Computed values

1. TaNb3N4 (space group Imm2): DFT (PBEsol) a-axis lattice constant 2.955 Å, lattice parameter b 11.04 Å, lattice parameter c 5.121 Å, crystallographic density Dx 10.26 g cm⁻³, average nearest-neighbor distance 2.187 Å, shortest interatomic distance d_min 2.179 Å
2. InGaSb2 (space group Cm), Pb_Ga center (6-fold site), 1/8 substitution: r2SCAN meta-GGA ΔE_sub 0.0 eV